DFT results

Task: estimate the DFT (PBEsol) result for ordered HgSe0.4Te0.6 in R3m, #160.
Answer: volume per atom 32.2 Å^3/atom

Q: What does rMS-RPBEl give for Li3Zn in P-6m2, #187 (remark: doubtful: the cell isn't fully relaxed)?
A: The formation energy from the elements is -0.02 eV per atom.